Simulation summary

| formula | space group | system | functional | remark | result |
|---|---|---|---|---|---|
| ordered Hf0.25Ti0.75O2 | Cm | nitrogen substituting for oxygen (site 2 of 8), 12.5% N-doped | PBEsol | - | total magnetic moment per cell 1 Bohr magnetons; maximum spin magnetic moment on a single atom 0.506 Bohr magnetons |
| Mg3SbAs | Cmme | - | PET-OMat-S (machine-learned potential) | - | ΔHf -0.35 eV per atom |
| CdO | Fm-3m | (001) surface, t_film = 4.7 Å | PBE | - | ionisation energy 4.92 eV |
| TiTa | Cmmm | (010) surface, t_film = 13.9 Å | vdW-DF-cx | doubtful: it includes the strain energy of another functional's geometry | surface energy per unit area 2.39 J/m2 |
| Mg3RuC4 | Immm | - | PET-OMat-S (machine-learned potential) | - | ΔHf 0.16 eV per atom |
| ordered Sn0.25Si0.25Ge0.5 | P-4m2 | neutral tin self-interstitial, 32-atom simulation cell | revPBE+D3(BJ) | - | calculated energy separation between the highest filled and lowest empty states 0.000 eV |
| SrPd5 | P6/mmm | neutral missing palladium atom (8-fold site), 36-atom supercell, Pd-rich conditions | vdW-DF-cx | doubtful: it includes the strain energy of another functional's geometry | E_form 1.45 eV |
| InAl5N6 | P3m1 | magnesium substituting for aluminum (site 3 of 5), substitution level 1/20 | SevenNet-0 (machine-learned potential) | - | substitution energy 2.30 eV |